First-principles data

Formula  Case  Functional  Remark  Binding energy (positive if bound) relative to interstitial H 4.7 Å into the amorphous InGaZnO4 (Fermi level at the VBM of amorphous InGaZnO4) [eV]  Binding energy (positive if bound) relative to interstitial H 4.7 Å into the amorphous InGaZnO4 (Fermi level at mid-gap of amorphous InGaZnO4) [eV]  Binding energy (positive if bound) relative to interstitial H 4.7 Å into the amorphous InGaZnO4 (Fermi level at the CBM of amorphous InGaZnO4) [eV]
Ga-site Sn with added H close to the a-Al<sub>2</sub>O<sub>3</sub>/a-InGaZnO<sub>4</sub> interface  6.9 Å into the a-InGaZnO<sub>4</sub> from interface 1  DFT (r2SCAN)  one site in one model; includes a wider rearrangement of the stack; not checked against measurements  0.11  0.11  0.11